Compound	Space group	System	Theory	Result	measured
La₂Hg₆Cd₈Zn₃ intermetallic	R-3m, No. 166	no spin	r²SCAN	crystal density 10.30 g cm⁻³; cohesive energy (E_coh) 1.45 eV per atom; density of states at the Fermi level 0.302 per eV per atom	-
orthorhombic Ba₂SiO₄	-	-	r²SCAN	crystal density 5.44 g cm⁻³; formation energy ΔEcp relative to the most competing phases -76 meV per atom; cohesive energy (E_coh) 6.14 eV per atom	density 5.4 g/cm³
Na₂Cs₂H₃F	P4/nmm, No. 129	-	r2SCAN+rVV10	crystal density 3.29 g cm⁻³; formation energy ΔEcp relative to the most competing phases 20 meV per atom; cohesive energy (E_coh) 2.42 eV per atom	-
Ni3Ga7	Im-3m	-	r²SCAN	crystal density 7.54 g cm⁻³; cohesive energy (E_coh) 3.69 eV per atom; density of states at the Fermi level 0.21 per eV per atom	-
LuCuCd₂Se₄ (lutetium copper cadmium selenide)	P3m1, No. 156	-	r2SCAN+rVV10	crystal density 6.44 g cm⁻³; formation energy ΔEcp relative to the most competing phases 43 meV per atom; cohesive energy (E_coh) 3.77 eV per atom	-
Ag₃SnF₇ (silver tin fluoride)	Cm, No. 8	-	r²SCAN	crystal density 6.08 g cm⁻³; formation energy ΔEcp relative to the most competing phases 28 meV per atom; cohesive energy (E_coh) 3.51 eV per atom	-
LiCu₂ intermetallic	P-62m, No. 189	-	r²SCAN	crystal density 6.27 g cm⁻³; cohesive energy (E_coh) 3.12 eV per atom; density of states at the Fermi level 0.286 per eV per atom	-
beta-GaS	P6₃/mmc, No. 194	-	r²SCAN	crystal density 3.75 g cm⁻³; formation energy ΔEcp relative to the most competing phases -94 meV per atom; cohesive energy (E_coh) 3.67 eV per atom	density 3910 kg/m³
CsScI₃ (cesium scandium iodide)	P6₃/mmc, No. 194	-	r2SCAN+rVV10	crystal density 4.72 g cm⁻³; formation energy ΔEcp relative to the most competing phases -9 meV per atom; density of states at the Fermi level 0.41 per eV per atom	-
K2MgHg7	P4/mbm	-	r²SCAN	crystal density 8.96 g cm⁻³; formation energy ΔEcp relative to the most competing phases 67 meV per atom; cohesive energy (E_coh) 0.85 eV per atom; density of states at the Fermi level 0.40 per eV per atom	-
BiGaBr₄ (bismuth gallium bromide)	C2/m, No. 12	-	r2SCAN+D4	crystal density 4.96 g cm⁻³; formation energy ΔEcp relative to the most competing phases 44 meV per atom	-
cubic double perovskite ReMgBa₂O₆	-	-	r²SCAN	crystal density 7.31 g cm⁻³; formation energy ΔEcp relative to the most competing phases -38 meV per atom; cohesive energy (E_coh) 5.75 eV per atom; density of states at the Fermi level 0.40 per eV per atom	-